Calculated properties

[PBEsol] wurtzite AlN alloyed with Ca and Ti at 16.7% and 16.7% of the cation sites, respectively, (0001) film, equibiaxial strain 0%, one SQS realization (Al₃₂Ca₈Ti₈N₄₈), lowest unconstrained path found for polarization switching in 48 f.u. (remark: not checked against measurements): barrier height for polarization switching = 49.9 meV per formula unit
[HSE06 on r²SCAN+rVV10 geometries] polar Pca2₁ HfO₂ containing In on 6.25% of cation sites together with compensating O-site vacancies on 1.56% of O sites, (111) film, equibiaxial strain +2%, one SQS realization (Hf₃₀In₂O₆₃), lowest unconstrained path found for polarization switching in 32 f.u. (remark: not checked against measurements): barrier height for polarization switching = 30.9 meV per formula unit
[r²SCAN] Al/H co-substituted polar orthorhombic Hf₀.₅Zr₀.₅O₂, Al at 6.25% of the cation sublattice and H at 3.12% of the anion sublattice, fully relaxed, one Hf₁₅Zr₁₅Al₂O₆₂H₂ SQS, uniform switching through the tetragonal P4_2/nmc structure (remark: not checked against measurements): barrier height for polarization switching = 51.3 meV per formula unit, energy of the switched state referenced to the as-built state, dopants staying on the same sites = 34.6 meV per formula unit, ½ΔP on switching, c-axis component = 43.6 μC cm⁻²
[HSE06 on r²SCAN+rVV10 geometries] polar Pca2₁ Hf₀.₅Zr₀.₅O₂ containing Er on 6.25% of cation sites together with compensating O-site vacancies on 1.56% of O sites, (001) film, equibiaxial strain -2%, one SQS realization (Hf₁₅Zr₁₅Er₂O₆₃), lowest unconstrained path found for polarization switching in 32 f.u. (remark: not checked against measurements; the path passes a structure below both polar states): barrier height for polarization switching = 31.1 meV per formula unit